r2SCAN+rVV10 predicts that a free-standing (101) slab of tetragonal (P42/nmc) Hf0.5Zr0.5O2 with 8 cation layers (hkl relative to a 3.6 Å × 3.6 Å × 5.2 Å cell, alternating Hf and Zr cation planes, each surface covered with 4 H2O per 45 Å² cell) (remark: not checked against measurements) has a surface stress σs parallel to the 7.16 Å side of the cell (+ tensile, − compressive) of -1.54 N/m, a transverse surface stress (90° to the 7.16 Å cell axis, tensile > 0) of 1.01 N/m and an absolute value of the shear surface stress τxy with x parallel to the 7.16 Å lattice vector of 0.00 N/m.